DFT results

Q: What does PBEsol give for Cu3Au-type Cu3Pd?
A: The lowest zone-centre optic mode frequency (negative when imaginary) is 152.8 cm⁻¹.